DFT results

[DFT (r2SCAN)] C on N's site with added H near the interface of Si3N4 on the polar faces of GaN, d = 1.4 Å into GaN, interface 1: Ga-polar GaN(0001)/Si3N4 (remark: one site in one model; its depth differs with its charge; not checked against measurements): binding energy of H relative to an interstitial H 4.9 Å into the GaN, EF at the VBM of GaN (positive = bound) = 1.08 eV, binding energy of H (positive for bound) referenced to the H interstitial 4.9 Å deep in GaN, EF at midgap of GaN = 1.71 eV, binding energy (positive if bound) relative to interstitial H 4.9 Å into the GaN, Fermi level at the CBM of GaN = 1.71 eV
[DD-PBE0 on HSE06 geometries] alpha-Al2O3 (R-3c), Au_i center, charge 0, spin 1/2, about C1 symmetry, nucleus: Au with 3 O at 2.13 to 2.23 Å and 4 Al at 2.28 to 2.41 Å, part of the defect and with the most spin (remark: this charge is never the stable one): integrated spin magnetization in the atom's Voronoi volume = 0.241 electrons
[hybrid DFT (HSE06)] HfSiO4 (I41/amd), Ni on Hf's site, charge -1, spin 3/2, about Cs symmetry, nucleus: Ni with 6 O at 1.99 to 2.13 Å, part of the defect and with the most spin (remark: transition-metal guests' couplings missed their lab check; much of the isotropic part may be the PAW potential's error; the orbital term is left out, and may be large): smallest-magnitude principal value of the ⁶¹Ni hyperfine tensor = 56.9 MHz, ⁶¹Ni principal hyperfine coupling constant of intermediate magnitude = 59.5 MHz, ⁶¹Ni principal hyperfine coupling constant (largest in magnitude) = 103 MHz, core-polarization contribution to the ⁶¹Ni isotropic hyperfine coupling constant = 73.4 MHz
[PBE0-D3(BJ)//ωB97X-D3(BJ)] gas-phase oxidative addition TaHCp2 + CH4 → TaH2(CH3)Cp2 (remark: the same calculation in ωB97M-V missed its lab check on transition metals' reaction enthalpies; strong spin-orbit coupling is left out): ΔHr(T = 298 K) = -33.7 kJ/mol
[transition-state theory on r2SCAN+rVV10] amorphous sp²-BN, reaction B-N + H2S → B-SH + H-N of one molecule with one B-N bond, one site selected for a low-lying transition state and product, d(B–N) = 1.48 Å, ∠B–N–B = 102° and 143° involving this bond, attacked B with 3 N neighbors, leaving N with 3 B (remark: not checked against measurements; the glass is a bond-switching model; the highest of 2 saddles; no tunnelling or back reaction): log10 of the pre-exponential factor in s⁻¹ at 900 °C, including the zero-point contribution = 11.5
[DFT (r2SCAN)] Al3Zr (I4/mmm), freestanding 0.83-nm-thick (101)-oriented thin film, D0_23, 17 layers, both faces aluminum-terminated, cutting plane 0.49 Å above the next aluminum layer, 300 K, conduction along [010] (remark: not checked against measurements): ballistic Landauer conductance per width = 3.92 G₀/nm, ballistic Landauer conductance per cross-sectional area G/A = 0.367 ×10¹⁵ S/m², conductance per unit cross section relative to bulk in the ballistic limit = 0.843, conductivity relative to bulk at the same constant relaxation time = 0.401
[DFT (r2SCAN)] 4H-SiC (P63mc), Al on Si's site next to Si on C's site, on the quasi-cubic site of C and the quasi-cubic site of Si, net spin 1 μB at charge 0 and 0 μB at charge -1 (remark: the pair isn't bound at some charges; such energies were too low in their lab check): photon energy of vertical emission on electron capture at charge 0, if radiative = 1.09 eV, vertical absorption energy for exciting an electron from the defect at charge -1 to the conduction band = 1.88 eV, vertical luminescence energy for valence-band hole capture, initial defect charge -1 = 0.73 eV, optical ionization energy (vertical) for hole detrapping from charge 0 = 1.52 eV
[RPBE] AlAs (F-43m), in shear on (110) along [1-10], other stresses relaxed (remark: not checked against measurements; another distortion may set in much earlier): γ_eng at τ_peak = 42 %
[ωB97M-V//ωB97X-D3(BJ)] the gas-phase ligand exchange MoO2(acac)2 + BCl3 → MoO2(acac)Cl + BCl2OC(CH3)(CHC(CH3)(O)), acac: acetylacetonate (remark: not checked against measurements): ΔHr(T = 298 K) = -80.8 kJ/mol, reaction Gibbs energy ΔrG at 100 °C and 1 bar = -87.0 kJ/mol, reaction Gibbs energy ΔrG at 200 °C and 1 bar = -88.7 kJ/mol, reaction Gibbs energy ΔrG at 300 °C and 1 bar = -90.3 kJ/mol, reaction Gibbs energy ΔrG at 400 °C and 1 bar = -91.9 kJ/mol
[DFT (r2SCAN)] Sb on Si's site near the interface of nitrided SiO2 on the polar faces of 4H-SiC, nitrided SiO2/4H-SiC interface 1 (Si face, (0001)), 3.1 Å into the 4H-SiC (remark: one site in one model; one charge is only metastable; the same calculation in HSE06 missed its lab check): ε(0/-1) − E_VBM, 4H-SiC = 2.62 eV
[hybrid DFT (HSE06)] hexagonal GaN, P_N–Cd_Ga, charge 0, spin 1/2, about Cs symmetry, nucleus: Ga with 3 N at 1.92 to 1.94 Å and 1 P at 2.22 Å, 2.22 Å from the atom with the most spin, mean of 2 alike: ⁶⁹Ga quadrupole coupling constant = 11.4 MHz, quadrupolar asymmetry parameter ηQ = 0.52, integrated spin magnetization in the atom's Voronoi volume = 0.006 electrons, s contribution to the site's PAW-sphere spin magnetisation = -0.003 electrons, integrated p spin density inside the atomic PAW sphere = -0.003 electrons, d-orbital spin population in the atom's PAW sphere = 0.006 electrons
[r2SCAN+rVV10//rev-vdW-DF2] reaction MoO2(acac)2(g) + 11 N2H4(g) → Mo(s) + 4 HCN(g) + 6 CO(g) + 18 NH3(g), acac: acetylacetonate (remark: this method missed its lab check, putting depositions too far uphill): ΔE_rxn (electronic) = -1.55 eV, ΔG at 200 °C with each gas at 1 bar = -14.65 eV, ΔG at 300 °C with each gas at 1 bar = -17.09 eV, ΔG at 400 °C with each gas at 1 bar = -19.52 eV
[DFT (r2SCAN)] CaF2 (Fm-3m), interstitial Be, in the lowest form on its migration path (remark: a rival form or path lies close; not checked against measurements): algebraically smallest eigenvalue of Pij, the elastic dipole tensor, in the +2 charge state with EF at the valence-band edge (positive if the crystal expands) = 9.9 eV, middle principal elastic dipole moment at charge +2, Fermi level at VBM (sign convention: positive expands the crystal) = 13.8 eV, maximum eigenvalue of the elastic dipole tensor Pij for q = +2 and EF = E_VBM (positive = expansive) = 13.8 eV
[rev-vdW-DF2] Ti(N(CH3)2)Cl adsorbed on Si/Ti-terminated C54-TiSi2(131) (axes a < b < c) (remark: this method missed its lab check): ΔE_form, energy zero set by solid Ti and CH4, NH3, HCl and H2 gases = -2.75 eV
[r2SCAN+rVV10] CF/m-ZrO2(-111) (clean surface), adsorbed as the whole molecule, 0.75 per square nanometre (remark: at best metastable, as a reacted form is lower in r2SCAN+rVV10; a bond of the surface opens): sum of the net atomic Bader charges over the adsorbate = 0.03 e, vacuum-level change caused by the adsorbate = 0.33 eV, unsigned net spin moment of the adsorbate by Hirshfeld population analysis = 0.59 Bohr magnetons
[ωB97M-V//ωB97X-D3(BJ)] gaseous Co(SiH3)(CO)3, name: tricarbonyl(silyl)cobalt: Co 3d AO contribution to the excess-electron MO (rearranged anion) = 30 %, C 2p AO contribution to the excess-electron MO (rearranged anion) = 25 %, Si 3p AO contribution to the excess-electron MO (rearranged anion) = 14 %, O 2p AO contribution to the excess-electron MO (rearranged anion) = 12 %, Co 4s AO contribution to the excess-electron MO (rearranged anion) = 7 %, Si 3s AO contribution to the excess-electron MO (rearranged anion) = 4 %
[RPBE] C2H4(ads) on clean Ni(111), adsorbed as the whole molecule, 1.20 per square nanometre (remark: the same calculation in r2SCAN+rVV10 missed its lab check): adsorbate binding energy Eb (more negative = stronger binding) = -0.31 eV
[r2SCAN ΔSCF on HSE06 geometries] SiO2 on (001) silicon (model 4), added F atom (bonded to 1 Si at 1.57 Å; 1.9 Å into the amorphous SiO2 from the interface) at a Si dangling bond (backed by three O) with added F (charge 0; 2.6 Å into the amorphous SiO2 from the interface) in a stack (remark: atoms' shifts narrowly missed their lab check; one small model of the interface): F 1s BE (vs. Si VBM, calibrated to one measured peak) = 686.39 eV
[DFT (r2SCAN)] amorphous oxide of In and Zn in the atomic ratio 2:1, O atom (bonded to 3 In and 1 Zn; 3.81 Å from the defect) at an O vacancy holding one H (charge -1; as H on metal; the missing O was bonded to 3 In; nearest metals In at 1.9 Å, In at 2.0 Å, In at 2.7 Å, Zn at 3.0 Å and Zn at 3.1 Å) (remark: not checked against measurements; a learned potential made the glass; it may ionize in a larger cell; metals trap two of the electrons, and in HSE06 such forms are almost never as stable as charge +1; without the cell's charged background, about 0.2 eV higher per unit of positive charge; with the core hole its sign may differ): initial-state oxygen 1s core-electron binding energy minus its mean value in the film without defects = -0.32 eV, defect-induced initial-state shift in the O 1s binding energy of the same atom = -0.04 eV
[r2SCAN+rVV10] amorphous SiO2 with 4.1 OH/nm², band of the Si-O stretch of OH bonded to Si (the lower in wavenumber of 2 such; 2 modes per cell) at the reacting site after the step O-H* + SiMe3(OEt) → O-SiMe2(OEt)* + CH4, cell area 1.5 nm² (remark: such values missed their lab check in r2SCAN+rVV10; one small patch, and a learned potential made the glass; the product may have lower forms): lowest harmonic frequency in the band = 932 1/cm, highest harmonic frequency in the band = 963 1/cm, vibrational wavenumber (harmonic, probing field normal to the surface) = 962 1/cm, harmonic frequency for in-plane polarization = 955 1/cm
[r2SCAN on HSE06 geometries] β-Ga2O3 (C2/m), Ca on Ga's site, charge +1, spin 1, on the Ga site with 6 O at a mean 2.00 Å, about C1 symmetry, nucleus: Ga with 4 O at 1.81 to 1.88 Å, 3.59 Å from the atom with the most spin (remark: the isotropic part lacks core polarization; in a test radical the isotropic part was over 25% off the all-electron value): ⁶⁹Ga isotropic hyperfine coupling = -32.7 MHz, Ga-69 dipolar hyperfine constant A_dip (A∥ = A_iso + 2A_dip) = -0.53 MHz
[ωB97X-D3(BJ)] gas-phase ligand exchange Ni(acac)2 + SiH3N(CH3)2 → Ni(N(CH3)2)(acac) + SiH3OC(CH3)(CHC(CH3)(O)), acac: acetylacetonate (remark: a ground state's spin is unsure): reaction entropy ΔSr (298 K, 1 bar) = 6.6 J/(mol K), ΔZPVE from reactants to products = 0.7 kJ/mol
[PBEsol on HSE06 geometries] 2H-AlN, Pd_Al center, charge -2, spin 1/2, about Cs symmetry, nucleus: Al with 4 N at 1.82 to 1.91 Å, 3.11 Å from the atom with the most spin, mean of 2 alike (remark: the isotropic part lacks core polarization): ²⁷Al isotropic hyperfine coupling constant = 4.23 MHz, ²⁷Al anisotropic hyperfine constant b (A∥ = a + 2b) = -0.70 MHz
[hybrid DFT (HSE06)] substitutional P on the Si site with added H near the HfSiO4/Si(001) interface, depth 3.2 Å in the Si, upper (001) face against HfSiO4, interface 1 (remark: one site in one model; its depth differs with its charge; this method missed its lab check): Fermi energy relative to the Si VBM at which charge states +2 and 0 are equally stable = 0.64 eV
[DFT (r2SCAN)] amorphous oxide of In and Ga in the atomic ratio 3:1, O atom (bonded to 1 In and 2 Ga; 3.41 Å from the defect) at two interstitial H from a split H2 (charge 0; as one H on metal and a hydroxyl; the metals nearest to either H are In at 1.9 Å, In at 2.4 Å, Ga at 2.4 Å, In at 2.5 Å and In at 2.9 Å) (remark: not checked against measurements; a learned potential made the glass; with the core hole its sign may differ): initial-state oxygen 1s core-electron binding energy minus its mean value in the film without defects = 0.31 eV, defect-induced initial-state shift in the O 1s binding energy of the same atom = -0.02 eV
[DFT (r2SCAN)] V2N (P-31m), osmium diffusing interstitially: Bader charge of Os in the lowest-energy configuration = -1.74 e, local magnetic moment on Os in the most stable configuration = 0 Bohr magnetons, defect relaxation volume in the ground state = 19.6 Å3, shortest Os-V distance in the lowest-energy state = 2.17 angstrom
[DFT (r2SCAN)] W (Im-3m), ordered substitutional alloy with Sc occupying 1/16 of the W sites, neutral W15Sc supercell, space group Pm-3m, uniaxial tension along [100], transverse stresses relaxed: transverse strain along [010] at 15% tensile strain = -4.2 %, transverse strain along [010] at 17.5% tensile strain = -5.0 %, transverse strain along [010] at 20% tensile strain = -5.9 %
[DFT (r2SCAN)] wurtzite ZnO, C_O center, total spin moment of 1 μB in the +3 charge state and 0 μB in the +2 charge state, with a metastable structure in the +3 charge state (remark: one charge is never the lowest (negative U); this method missed its lab check): (3+/2+) triple donor level above the valence band = 0.08 eV, (3+/2+) triple donor level below the conduction band = 1.18 eV
[B3LYP-D4/C-PCM] first transition state in the aqueous cleavage of the Si-Si bond of SiF2-Si on an edge of a ten-atom cage cut from silicon and capped with H, as on a (100) face (a cluster model of silicon) by HF with H3O⁺, 3 further explicit waters, etchant at 1 mol/L, its parts already together, associative path; at this point: Si-F forms and H transfer: d(Si–Si) for the bond to the leaving group = 2.346 angstrom, absolute value of the imaginary frequency = 207 1/cm, d(Si–F) of the forming bond = 2.252 angstrom, attack angle relative to the bond to the leaving group = 85 °
[rev-vdW-DF2] conversion of adsorbed CHCHCHCCHCH and adsorbed oxygen into adsorbed CHCHCCHCHC and adsorbed OH on Rh(100): C-H separation at the saddle point for the dissociating bond = 1.35 angstrom, H-O bond length in the transition state (forming bond) = 1.23 angstrom, ν‡ (magnitude of the imaginary frequency, fixed slab) = 1346 1/cm, net Bader charge on the adsorbate in the activated complex = -1.14 e, zero-point energy correction to the forward activation energy = -0.11 eV
[hybrid DFT (HSE06)] ordered In0.5Al0.5P (P-4m2), Ta_In center: dNN(Ta–P) at q = +2 = 2.39 angstrom, off-center distance of the Ta dopant, charge state +2 = 0.03 angstrom, dNN(Ta–P) at q = +1 = 2.43 angstrom, off-center distance of the Ta dopant, charge state +1 = 0.01 angstrom, dNN(Ta–P) at q = 0 = 2.45 angstrom, off-center distance of the Ta dopant, charge state 0 = 0.01 angstrom
[r2SCAN+rVV10 with HSE06 band edges] ordered Mg0.5Zn0.5Se (P-4m2), Cd_Zn center, ordered alloy, chemical potentials referenced to the elemental phases (remark: not checked against measurements): midgap formation energy = 0.17 eV, preferred defect charge q with the electron chemical potential at mid-gap = 0.00 e